First-principles data

Compound	Space group	System	Theory	⁶⁷Zn quadrupolar coupling constant CQ [MHz]	∫(ρ↑ − ρ↓) dV over the atom's Voronoi cell [electrons]
wurtzite zinc(II) oxide	P6_3mc, hexagonal	N_{O}–N_{O} complex, charge -1, spin 1/2, about Cs symmetry, nucleus: Zn with 2 N at 1.95 to 1.96 Å and 2 O at 2.01 Å, 1.95 Å from the atom with the most spin	PBEsol on HSE06 geometries	1.62	0.077